Q: What does r²SCAN+SOC give for fluorite-type AuIn<sub>2</sub> (-0.8% uniaxial strain along [111])?
A: The electronic density of states near the Fermi level (within about 0.2 eV) is 0.326 states/eV per atom, the ⟨v<sub>F</sub>⟩ is 11.52 10⁵ m/s, the ΔE vs. the undeformed cell is 0.096 meV atom⁻¹ and the σ<sub>uniaxial</sub> (tensile > 0) is -0.305 GPa.

Task: estimate the TASK result for Ge<sub>2</sub>SiC (P-4m2) (+1.5% uniaxial strain along [110]).
Answer: electronic density of states near the Fermi level (within about 0.2 eV) 0.024 states/eV per atom

Q: What does HSE06 give for Au<sub>4</sub>Ag<sub>3</sub> (I4/mmm)?
A: The electronic density of states near the Fermi level (within about 0.2 eV) is 0.253 states/eV per atom.

Task: estimate the LDA result for Ca3Mg (Pm-3m).
Answer: electronic density of states near the Fermi level (within about 0.2 eV) 1.215 states/eV per atom

Q: What does PBEsol give for YPdZnSi<sub>2</sub> (I-4m2)?
A: The electronic density of states near the Fermi level (within about 0.2 eV) is 0.201 states/eV per atom, the Hill-averaged shear modulus G<sub>H</sub> is 71.08 GPa, the Young's modulus (Voigt–Reuss–Hill average) is 179.8 GPa, the C11 is 203.3 GPa, the C12 is 69.30 GPa and the C13 is 95.03 GPa.

Q: What does r2SCAN give for Zn<sub>2</sub>Si (Fm-3m) (+2% biaxial strain in the (001) plane, other dimensions held)?
A: The electronic density of states near the Fermi level (within about 0.2 eV) is 0.196 states/eV per atom, the ⟨v<sub>F</sub>⟩ is 10.15 10⁵ m/s, the ΔE vs. the undeformed cell is 7.037 meV atom⁻¹ and the half-trace of the in-plane stress tensor (compression negative) is 3.263 GPa.

Task: estimate the WC result for SrNiGe2 (R-3m).
Answer: electronic density of states near the Fermi level (within about 0.2 eV) 0.336 states/eV per atom and ⟨v<sub>F</sub>⟩ 6.570 10⁵ m/s

Q: What does BLYP give for NiAgIn<sub>4</sub> (P4/mmm) (at 6 GPa)?
A: The electronic density of states near the Fermi level (within about 0.2 eV) is 0.425 states/eV per atom.